Computed values

- lattice diffusion of Ti in Al: DFT (PBEsol) (remark: the same calculation in r2SCAN missed its lab check) migration barrier of the pair of substitutional Ti and a vacancy on Al sites 1.58 eV